First-principles data

PBEsol run on Zn2CdF2Br4 (I4/mmm) (remark: doubtful: the cell and its end members may not have kept one structure) finished: energy of mixing from Cd3F2Br4 and Zn3F2Br4 in the I4/mmm structure = -10.71 meV/atom